Calculated properties

According to DFT (r2SCAN), AlCTi2 (space group P6_3/mmc, No. 194) (Mₙ₊₁AXₙ structure, (0001) plane sheared along [1-100], remaining stresses relaxed to zero) has a relative change in shear-plane spacing at 1.4% shear strain of 0.0 %, a relative change in shear-plane spacing at 3.5% shear strain of 0.1 %, a relative change in shear-plane spacing at 7% shear strain of 0.5 %, a relative change in shear-plane spacing at 8.8% shear strain of 0.7 %, a relative change in shear-plane spacing at 10.5% shear strain of 0.9 % and a relative change in shear-plane spacing at 11.5% shear strain of 1.1 %.

At the TASK on r²SCAN+rVV10 geometries level, a shorted capacitor of wurtzite Al0.67Sc0.33N (0001) between Ru(0001) electrodes (8 cation planes thick, ordered alloy with zigzag chains of the rarer cation, hcp Ru strained to fit the film, abrupt single-domain model, with 1/3 N added for each outermost cation at its top interface, polarized toward the top interface) (remark: not checked against measurements) shows a shift in the top-electrode electron injection barrier, referenced to the stoichiometric interface of 0.17 eV.

According to transition-state theory with Eckart tunneling on PW6B95-D3(BJ)//ωB97X-D3(BJ), the exchange reaction MoH(O)2Br(g) + AlH3(g) → MoH2(O)2(g) + AlH2Br(g) (remark: not checked against measurements; in ωB97M-V at 300 °C it's limited by collisions, so only an upper bound; overstated, as the saddle lies below the reactants; the pair may be trapped as a complex) has a log10 rate constant (cm3 molecule-1 s-1, 100 °C, high-P limit) of -9.4, a log10 rate constant (cm3 molecule-1 s-1, 200 °C, high-P limit) of -9.4, a log10 rate constant (cm3 molecule-1 s-1, 300 °C, high-P limit) of -9.4 and a log10 rate constant (cm3 molecule-1 s-1, 400 °C, high-P limit) of -9.4.

According to HSE06 ΔSCF on r²SCAN geometries, a complex of Sc replacing Ga and Sn replacing Ga in wurtzite GaN (space group P6_3mc, No. 186) (charge +1, atom: N with 2 Ga at 1.95 to 1.96 Å, 1 Sn at 2.03 Å and 1 Sc at 2.10 Å, 2.0 Å from the defect) (remark: such values missed their lab check) has a N 1s core-electron binding energy shift (ΔCEBE) relative to the pristine lattice of 0.48 eV.

At the LDA on r²SCAN+rVV10 geometries level, (001)-oriented polar orthorhombic HfO2 (space group Pca2_1) between short-circuited (110)-oriented molybdenum electrodes (abrupt single-domain model, 10 cation planes across the film, bcc Mo lattice-matched to the film by strain, cubic fluorite as the polarization reference) (remark: the same calculation in r2SCAN+rVV10 missed its lab check; includes any change in the interface's bonding) shows a Δφ_Bn on switching P from pointing toward the electrode to pointing away from it of -0.42 eV.

According to DFT (r2SCAN), an O atom (bonded to 2 Ga and 1 Zn at 1.83 to 1.99 Å) in non-crystalline In–Ga–Zn oxide with [In]:[Ga]:[Zn] = 1:4:1 (undefected host, quenched structure no. 6) (remark: such values missed their lab check; a learned potential made the glass) has a ¹⁷O NMR quadrupolar coupling parameter C_Q of 5.68 MHz and an EFG asymmetry parameter η of 0.66.

According to LAK ΔSCF on r²SCAN geometries, a metal with a share of the trapped electrons at an O vacancy holding one H (charge -1; with two electrons trapped on metals) in amorphous indium zinc oxide with an atomic In:Zn ratio of 1:1 (remark: not checked against measurements; a learned potential made the glass; without the cell's charged background, about 0.2 eV higher per unit of positive charge; most sites may ionize in a larger cell; most sites are probably less stable than at charge +1) has a Zn 2p binding energy minus its mean value in the defect-free film (averaged over 7 Zn sites) of 0.02 eV, a lowest shift in Zn 2p core-electron binding energy (ΔCEBE) among 7 zinc sites, measured from the zinc mean in the defect-free film of -0.40 eV and a shift in Zn 2p core-electron binding energy (ΔCEBE) from the Zn average of the film without defects, maximum of 7 zinc sites of 0.48 eV.

At the r²SCAN+rVV10//rev-vdW-DF2 level, Al(C2H5)2(EtCp) adsorbed on Al-terminated NiAl(100) (remark: the same calculation in rev-vdW-DF2 missed its lab check on binding energies; an adsorbate's ring lies on the surface, and has nearly left its metal; some starts fell apart, so it may be short-lived) shows a harmonic Gibbs free energy of adsorption at 10 Pa and 200 °C of -1.49 eV, a harmonic Gibbs free energy of adsorption at 10 Pa and 300 °C of -1.15 eV and a harmonic Gibbs free energy of adsorption at 10 Pa and 400 °C of -0.81 eV.

At the rev-vdW-DF2 level, tungsten atom replacing tellurium in a free-standing 2H-MoTe2 monolayer (remark: such values missed their lab check) shows a (+2/+1) defect level above the top of the valence band of -0.29 eV, a (+2/+1) defect level below the bottom of the conduction band of 1.40 eV, a (+2/+1) charge transition level relative to the vacuum level of -5.38 eV, a (+1/0) defect level above the top of the valence band of 0.17 eV, a (+1/0) defect level below the bottom of the conduction band of 0.93 eV and a (+1/0) charge transition level relative to the vacuum level of -4.91 eV.

At the harmonic transition-state theory on RPBE//rev-vdW-DF2 level, the dissociation of adsorbed Ir(CH2CHCH2)3 into adsorbed Ir(CH2CHCH2)2(CH2CCH2) and H on NH-precovered Ir(211) (7.7 NH per nm²) (supercell area of 1.82 nm²) (remark: may be too fast, as any rise to the separated fragments isn't counted) shows a log₁₀ of the reaction probability per gas-surface collision at 300 °C, without blocking by the layer of -29.8.

According to hybrid DFT (HSE06), calcium atom replacing tungsten in a free-standing 2H-WS2 monolayer (remark: a lower bound, as the guest's own compounds aren't counted; not checked against measurements) has a formation energy of the neutral defect, W-rich, relative to face-centred cubic Ca of 3.36 eV and a formation energy of the neutral defect, S-rich, relative to face-centred cubic Ca of 0.62 eV.

According to DFT (r2SCAN), an O atom (bonded to 1 In and 3 Zn; 2.72 Å from the defect) at interstitial H (charge +1; as a hydroxyl; nearest metals Zn at 2.4 Å, Zn at 2.4 Å, Zn at 2.5 Å, Zn at 2.6 Å and In at 2.6 Å) in amorphous indium zinc oxide with an atomic In:Zn ratio of 1:2 (remark: not checked against measurements; a learned potential made the glass; without the cell's charged background, about 0.2 eV higher per unit of positive charge; with the core hole its sign may differ) has an initial-state ΔBE(O 1s) vs. the O mean in the defect-free film of 0.34 eV and an initial-state O 1s core-level binding energy shift relative to the same atom in the defect-free structure of 0.12 eV.